- CoNi₂PdSi₈ [Pmm2]: SevenNet-0 (machine-learned potential) aggregate shear-wave velocity VS 1.838 km s⁻¹, elastic-constant Debye temperature TD 259.0 K
- Fe4SiGeO8 [F-43m]: CHGNet 0.3.0 (machine-learned potential) aggregate shear-wave velocity VS 2.310 km s⁻¹, elastic-constant Debye temperature TD 352.8 K
- Na₂BiSbO₆ [R3]: MACE-MPA-0+D3(BJ) (machine-learned potential) aggregate shear-wave velocity VS 2.511 km s⁻¹, elastic-constant Debye temperature TD 349.3 K
- CsKAg₂TiTe₄ [Pma2]: PET-OMat-S+D3(BJ) (machine-learned potential) aggregate shear-wave velocity VS 1.381 km s⁻¹, elastic-constant Debye temperature TD 143.3 K
- NaLi₅MnCl₈ [Immm]: MACE-MPA-0 (machine-learned potential) aggregate shear-wave velocity VS 2.727 km s⁻¹, elastic-constant Debye temperature TD 334.3 K
- Pd₂CoCuIn₈ [P422]: revPBE aggregate shear-wave velocity VS 1.645 km s⁻¹, elastic-constant Debye temperature TD 198.8 K
- Cu₃AgIn₃Sn [Pmm2]: PET-OMat-S (machine-learned potential) aggregate shear-wave velocity VS 1.584 km s⁻¹, elastic-constant Debye temperature TD 197.7 K
- ordered Hf₀.₇₅Ti₀.₂₅N [Pm3̄m]: LDA aggregate shear-wave velocity VS 3.868 km s⁻¹, elastic-constant Debye temperature TD 579.5 K